MACE-MPA-0 (machine-learned potential) predicts that PbInFe (Ima2) has an enthalpy of formation of 0.23 eV/atom.

vdW-DF3-opt2 gives Cu2ZrS3 (P21/m) an enthalpy of formation of -0.92 eV/atom.

PET-OMat-S (machine-learned potential) predicts that RuCoAs2 (P21/m) has an enthalpy of formation of -0.26 eV/atom.

BLYP+D3(BJ) predicts that C16H48Ge4In2P2 (P-1) (remark: doubtful: it includes the strain energy of another functional's geometry) has an enthalpy of formation of -0.14 eV/atom.